| crystal | symmetry | case | functional | Bader charge of the C atom in charge state +1 [e] |
|---|---|---|---|---|
| beta-gallium oxide | C2/m, #12 | substitutional C impurity at the Ga site, Wyckoff position 4i, 4-fold coordinated by O, average bond length 1.85 Å | DFT-r2SCAN | 2.34 |